According to PBEsol, the band of the O-H stretch of hydrogen-bonded OH bonded to Ge (the higher in wavenumber of 2 such; one mode per cell) at the reacting site after the step Ge-O-H* + Hf(NMe2)4 → Ge-O-Hf(NMe2)3* + HNMe2 (earlier: GeCl4 binds at O-H and loses Cl as HCl, then H2O replaces the grafted group's Cl with OH, releasing HCl (three times)) on α-cristobalite SiO2(101) surface with 4.9 single silanol groups per nm² (cell area 1.6 nm²) (remark: not checked against measurements; the product may have lower forms) has an IR intensity per cell with the field normal to the surface of 9.0 km/mol.